Simulation summary

ordered Ga0.25Al0.75Sb (P-43m), neutral antimony vacancy (V_Sb), Sb-rich limit by r2SCAN+rVV10 -> unrelaxed E_form 4.23 eV, total magnetic moment change ΔM 0.9 μ_B
YWB4 (Pbam), neutral W vacancy, W-rich by DFT-r2SCAN -> unrelaxed E_form 3.88 eV, total magnetic moment change ΔM 0.0 μ_B
Be1 Fe2 Si1 (I4/mmm), neutral beryllium vacancy (V_Be), Be-rich limit by DFT-r2SCAN -> unrelaxed E_form 1.34 eV, total magnetic moment change ΔM 0.0 μ_B
N12 P6 S1 Zn4 (I-43m), neutral sulfur vacancy (V_S), S-rich limit by DFT-r2SCAN -> unrelaxed E_form 5.11 eV, total magnetic moment change ΔM 0.0 μ_B
N12 O1 P6 Zn4 (I-43m), neutral phosphorus vacancy (V_P), P-rich limit by DFT-r2SCAN -> unrelaxed E_form 13.21 eV, total magnetic moment change ΔM 1 μ_B
Pd3In7 (Im-3m), neutral In vacancy, site 12d at 0.25 0 0.5, In-rich by DFT-r2SCAN -> unrelaxed E_form 1.83 eV, total magnetic moment change ΔM 0.0 μ_B
Ge3 Ni1 Y1 (Cmmm), neutral germanium vacancy (V_Ge), Ge-rich chemical potentials, position 4j, (x, y, z) = (0, 0.06, 0.5) by DFT-r2SCAN (remark: ends as Ni on Ge's site beside a vacancy of Ni) -> unrelaxed E_form 2.34 eV, total magnetic moment change ΔM 0.0 μ_B
dhcp La (P63/mmc), neutral lattice vacancy (V_La), under La-rich growth conditions, 2a site at x = 0, y = 0, z = 0 by DFT-r2SCAN -> unrelaxed E_form 1.57 eV
NbRh3 (Pm-3m), neutral Nb vacancy, Nb-rich by DFT-r2SCAN -> unrelaxed E_form 4.30 eV, total magnetic moment change ΔM 0.0 μ_B
Cu1 Fe1 O3 S1 Sr2 (P4/nmm), neutral sulfur vacancy (V_S), S-rich limit by DFT-r2SCAN -> unrelaxed E_form 3.61 eV, total magnetic moment change ΔM 0.0 μ_B
Sr2YNbO6 (P21/c), neutral Y vacancy, Y-rich by DFT-r2SCAN -> unrelaxed E_form 15.53 eV, total magnetic moment change ΔM 1 μ_B
Ca1 Sn1 Zn1 (P63mc), neutral calcium vacancy (V_Ca), Ca-rich limit by DFT-r2SCAN -> unrelaxed E_form 2.40 eV